Simulation summary

B1 SrO with 4 substitutional Ba on the Sr sublattice per 16-formula-unit supercell, one quasirandom arrangement, vanishing stress tensor, sp. gr. P1, pseudocubic directions labeled so that a ≤ b ≤ c / DFT (PBEsol) (remark: not checked against measurements; includes local shifts around the defects) / average a-axis polar displacement of strontium atoms: 0.000 Å / mean Sr polar displacement along the b axis: 0.001 Å / c component of the average Sr polar displacement: 0.000 Å / polarization estimated from nominal ionic charges: 0.2 μC cm⁻²